Ca2MnSnCl8 (space group P2/m) | r2SCAN+U+rVV10 shifted to the HSE06 gap | refractive index at long wavelengths: 1.85 | electronic permittivity: 3.43 | refractive index at 589 nm: 1.90 | birefringence at long wavelengths: 0.067 | birefringence at 589 nm: 0.074 | Abbe number: 24
NaZnHSe (space group R-3m) | r2SCAN shifted to the HSE06 gap | refractive index at long wavelengths: 2.13 | electronic permittivity: 4.54 | refractive index at 589 nm: 2.23 | birefringence at long wavelengths: 0.151 | birefringence at 589 nm: 0.181 | Abbe number: 16
Cs2OsO2Cl4 (space group I4/mmm) | r2SCAN+rVV10 shifted to the HSE06 gap | refractive index at long wavelengths: 1.86 | electronic permittivity: 3.44 | refractive index at 589 nm: 1.91 | birefringence at long wavelengths: 0.190 | birefringence at 589 nm: 0.227 | Abbe number: 22
C24H32CuN8O4S2 (space group P-1) | r2SCAN+rVV10 shifted to the HSE06 gap | refractive index at long wavelengths: 1.71 | electronic permittivity: 2.94 | refractive index at 589 nm: 1.74 | birefringence at long wavelengths: 0.195 | birefringence at 589 nm: 0.216 | Abbe number: 33
HgCdSeS (space group R3m) | r2SCAN+rVV10 shifted to the HSE06 gap | refractive index at long wavelengths: 2.83 | electronic permittivity: 8.00 | refractive index at 589 nm: 2.77 | birefringence at long wavelengths: 0.157 | birefringence at 589 nm: 0.017 | onset of direct absorption at 1 per μm: 0.71 eV
Tl3CuZn2F9 (space group C2/m) | r2SCAN shifted to the HSE06 gap | refractive index at long wavelengths: 1.78 | electronic permittivity: 3.17 | refractive index at 589 nm: 1.81 | birefringence at long wavelengths: 0.040 | birefringence at 589 nm: 0.047 | Abbe number: 32
Li4TeS (space group P4/mmm) | r2SCAN shifted to the HSE06 gap | refractive index at long wavelengths: 2.08 | electronic permittivity: 4.32 | refractive index at 589 nm: 2.16 | birefringence at long wavelengths: 0.026 | birefringence at 589 nm: 0.033 | Abbe number: 19
Tl2PmTbSe4 (space group P2/m) | r2SCAN+rVV10 shifted to the HSE06 gap | refractive index at long wavelengths: 2.74 | electronic permittivity: 7.48 | refractive index at 589 nm: 3.00 | birefringence at long wavelengths: 0.067 | birefringence at 589 nm: 0.087 | onset of direct absorption at 1 per μm: 2.73 eV
Ba5Bi4 (space group Cmce) | r2SCAN+rVV10 shifted to the HSE06 gap | refractive index at long wavelengths: 3.37 | electronic permittivity: 11.4 | refractive index at 589 nm: 3.75 | birefringence at long wavelengths: 0.019 | birefringence at 589 nm: 0.162 | onset of direct absorption at 1 per μm: 0.87 eV
K2LiPS4 (space group Fddd) | r2SCAN+rVV10 shifted to the HSE06 gap | refractive index at long wavelengths: 1.93 | electronic permittivity: 3.72 | refractive index at 589 nm: 1.98 | birefringence at long wavelengths: 0.018 | birefringence at 589 nm: 0.021 | Abbe number: 23
Ca5Ge2As6 (space group Pbam) | r2SCAN shifted to the HSE06 gap | refractive index at long wavelengths: 3.44 | electronic permittivity: 11.8 | refractive index at 589 nm: 3.59 | birefringence at long wavelengths: 0.118 | birefringence at 589 nm: 0.154 | onset of direct absorption at 1 per μm: 0.74 eV
KTl4F5 (space group I4/m) | r2SCAN shifted to the HSE06 gap | refractive index at long wavelengths: 1.94 | electronic permittivity: 3.75 | refractive index at 589 nm: 2.01 | birefringence at long wavelengths: 0.017 | birefringence at 589 nm: 0.017 | Abbe number: 17
Cs2TlMgCl5 (space group Immm) | r2SCAN+rVV10 shifted to the HSE06 gap | refractive index at long wavelengths: 1.72 | electronic permittivity: 2.97 | refractive index at 589 nm: 1.75 | birefringence at long wavelengths: 0.017 | birefringence at 589 nm: 0.020 | Abbe number: 37
La3BeTiS7 (space group P63) | r2SCAN shifted to the HSE06 gap | refractive index at long wavelengths: 2.66 | electronic permittivity: 7.08 | refractive index at 589 nm: 2.23 | birefringence at long wavelengths: 0.489 | birefringence at 589 nm: 1.367 | onset of direct absorption at 1 per μm: 1.65 eV
Al2Se2S (space group C2/m) | r2SCAN+rVV10 shifted to the HSE06 gap | refractive index at long wavelengths: 2.38 | electronic permittivity: 5.68 | refractive index at 589 nm: 2.49 | birefringence at long wavelengths: 0.140 | birefringence at 589 nm: 0.163 | Abbe number: 17
Sr2RuSbO6 (space group P21/c) | r2SCAN shifted to the HSE06 gap | refractive index at long wavelengths: 2.36 | electronic permittivity: 5.59 | refractive index at 589 nm: 2.60 | birefringence at long wavelengths: 0.046 | birefringence at 589 nm: 0.742 | onset of direct absorption at 1 per μm: 2.01 eV
RbU2O5F (space group P4/mmm) | r2SCAN+U shifted to the HSE06 gap | refractive index at long wavelengths: 1.93 | electronic permittivity: 3.72 | refractive index at 589 nm: 1.98 | birefringence at long wavelengths: 0.178 | birefringence at 589 nm: 0.194 | Abbe number: 27
K3Ca2NbO6 (space group C2/m) | r2SCAN shifted to the HSE06 gap | refractive index at long wavelengths: 1.85 | electronic permittivity: 3.43 | refractive index at 589 nm: 1.89 | birefringence at long wavelengths: 0.043 | birefringence at 589 nm: 0.046 | Abbe number: 33
olivine-type Ca2SiS4 | r2SCAN shifted to the HSE06 gap | refractive index at long wavelengths: 2.05 | electronic permittivity: 4.20 | refractive index at 589 nm: 2.11 | birefringence at long wavelengths: 0.029 | birefringence at 589 nm: 0.032 | Abbe number: 24
KAl(BH4)4 (space group Fddd) | r2SCAN shifted to the HSE06 gap | refractive index at long wavelengths: 1.55 | electronic permittivity: 2.41 | refractive index at 589 nm: 1.57 | birefringence at long wavelengths: 0.038 | birefringence at 589 nm: 0.041 | Abbe number: 51
LaAuSnTe3 (space group P21/m) | r2SCAN+rVV10 shifted to the HSE06 gap | refractive index at long wavelengths: 3.71 | electronic permittivity: 13.8 | refractive index at 589 nm: 4.74 | birefringence at long wavelengths: 0.224 | birefringence at 589 nm: 0.385 | onset of direct absorption at 1 per μm: 1.30 eV
RbCdAuS2 (space group P2/c) | r2SCAN+rVV10 shifted to the HSE06 gap | refractive index at long wavelengths: 2.23 | electronic permittivity: 4.98 | refractive index at 589 nm: 2.34 | birefringence at long wavelengths: 0.040 | birefringence at 589 nm: 0.039 | Abbe number: 15
Ca2CrSbO6 (space group P21/m) | r2SCAN+U shifted to the HSE06 gap | refractive index at long wavelengths: 1.97 | electronic permittivity: 3.90 | refractive index at 589 nm: 2.02 | birefringence at long wavelengths: 0.021 | birefringence at 589 nm: 0.024 | Abbe number: 33
RbK2UCl6 (space group R3) | r2SCAN+U shifted to the HSE06 gap | refractive index at long wavelengths: 1.60 | electronic permittivity: 2.56 | refractive index at 589 nm: 1.63 | birefringence at long wavelengths: 0.004 | birefringence at 589 nm: 0.004 | Abbe number: 21